DFT results

Task: estimate the r2SCAN result for alpha-Li3BN2.
Answer: density 1.78 g/cm³, energy above competing phases -200 meV/atom and cohesive energy 4.37 eV/atom
Measurements on Li3BN2 (α, tetragonal, P42212) find a density of 1.75 g/cm³ (experimental density).

Q: What does r2SCAN give for Ba24Sr7PrO32 [R3m]?
A: The density is 5.81 g/cm³, the energy above competing phases is 41 meV/atom and the states at Fermi level is 0.10 per eV per atom.

Task: estimate the r2SCAN result for Ta2Ni3Rh3 [Pmmm].
Answer: density 13.24 g/cm³, energy above competing phases 5 meV/atom, cohesive energy 6.24 eV/atom and states at Fermi level 0.51 per eV per atom

Task: estimate the r2SCAN+rVV10 result for Rb2Sn2Te3 [C2/c].
Answer: density 4.78 g/cm³, energy above competing phases 57 meV/atom and cohesive energy 3.00 eV/atom

Task: estimate the r2SCAN+rVV10 result for ordered Mg0.75Cd0.25Se [C2/m].
Answer: density 4.97 g/cm³ and cohesive energy 3.46 eV/atom

Task: estimate the r2SCAN+rVV10 result for Hg7Cd8TcTe8S8 [P1].
Answer: density 6.46 g/cm³, energy above competing phases 157 meV/atom, cohesive energy 2.43 eV/atom and states at Fermi level 0.03 per eV per atom

Q: What does r2SCAN give for CaAu2Si [Pnma]?
A: The density is 9.83 g/cm³, the energy above competing phases is 30 meV/atom, the cohesive energy is 4.00 eV/atom and the states at Fermi level is 0.25 per eV per atom.

Q: What does r2SCAN give for GaTaO4 [C2/m]?
A: The density is 7.01 g/cm³, the energy above competing phases is 11 meV/atom and the cohesive energy is 6.37 eV/atom.

Task: estimate the r2SCAN result for TiMo2C2 [C2/c].
Answer: density 7.49 g/cm³, energy above competing phases 105 meV/atom, cohesive energy 6.64 eV/atom and states at Fermi level 0.42 per eV per atom

Task: estimate the r2SCAN result for Y4Pt3Si [Pmm2].
Answer: density 9.02 g/cm³, energy above competing phases 19 meV/atom, cohesive energy 5.99 eV/atom and states at Fermi level 0.62 per eV per atom

Q: What does r2SCAN give for Cr3NiP4 [Pm]?
A: The density is 5.55 g/cm³, the energy above competing phases is 54 meV/atom, the cohesive energy is 4.08 eV/atom and the states at Fermi level is 0.40 per eV per atom.

Q: What does r2SCAN give for Sr2LaFe3O9 [P-3m1]?
A: The density is 6.02 g/cm³, the energy above competing phases is -3 meV/atom and the cohesive energy is 5.60 eV/atom.

Task: estimate the r2SCAN+rVV10 result for luzonite (Cu3AsS4).
Answer: density 4.57 g/cm³, energy above competing phases 24 meV/atom and cohesive energy 3.75 eV/atom
In the lab, Cu3AsS4 (I-42m) shows a density of 4.478 g/cm³ (luzonite, 299 K, X-ray diffraction).

Task: estimate the r2SCAN result for low-temperature covellite (CuS).
Answer: density 4.74 g/cm³, energy above competing phases 8 meV/atom, cohesive energy 3.71 eV/atom and states at Fermi level 0.28 per eV per atom
As measured, CuS (P63/mmc) has a density of 4.68 g/cm³ and a cohesive energy of 668 kJ/mol (heats of formation).

Task: estimate the r2SCAN+rVV10 result for SmSI-type HfNCl.
Answer: density 7.46 g/cm³, energy above competing phases -159 meV/atom and cohesive energy 6.46 eV/atom

Q: What does r2SCAN+rVV10 give for CsCuO [Cmcm]?
A: The density is 4.67 g/cm³, the energy above competing phases is -48 meV/atom and the cohesive energy is 3.68 eV/atom.

Task: estimate the r2SCAN+rVV10 result for HgBeTe2 [I-42d].
Answer: density 6.94 g/cm³, energy above competing phases 13 meV/atom and cohesive energy 2.69 eV/atom

Q: What does optB86b-vdW give for BiSbTe2S [R3m]?
A: The density is 6.68 g/cm³ and the energy above competing phases is 3 meV/atom.

Q: What does r2SCAN give for Zr6Ti4Al3Sb3 [P-62m]?
A: The density is 6.19 g/cm³, the energy above competing phases is -5 meV/atom, the cohesive energy is 5.09 eV/atom and the states at Fermi level is 0.52 per eV per atom.

Q: What does r2SCAN give for La2Pt6Al [R-3m]?
A: The density is 14.27 g/cm³, the energy above competing phases is 91 meV/atom, the cohesive energy is 6.09 eV/atom and the states at Fermi level is 0.45 per eV per atom.

Task: estimate the r2SCAN result for KRh2As2 [I4/mmm].
Answer: density 6.11 g/cm³, energy above competing phases -123 meV/atom, cohesive energy 4.20 eV/atom and states at Fermi level 0.29 per eV per atom

Q: What does r2SCAN give for In2O3 [Pnma]?
A: The density is 7.78 g/cm³, the energy above competing phases is 223 meV/atom and the cohesive energy is 4.29 eV/atom.
Measurements on In2O3 (D5_3, Ia-3) find a density of 7.179 g/cm³. Measurements on In2O3 (Ia-3) find a cohesive energy of 4.46 eV per atom (heats of formation).

Task: estimate the r2SCAN result for Zr3AlN [Cmcm].
Answer: density 5.97 g/cm³, energy above competing phases -44 meV/atom, cohesive energy 6.19 eV/atom and states at Fermi level 0.51 per eV per atom

Task: estimate the r2SCAN result for LaRh6Ge3Si [P-6m2].
Answer: density 9.79 g/cm³, energy above competing phases -27 meV/atom, cohesive energy 5.68 eV/atom and states at Fermi level 0.35 per eV per atom